In3Ga3Sb2As2P2 (Cm); MS1 (remark: doubtful: it includes the strain energy of another functional's geometry); energy of mixing from In3Ga3Sb2P4 and In3Ga3Sb2As4 in the Cm structure: -1.853 meV/atom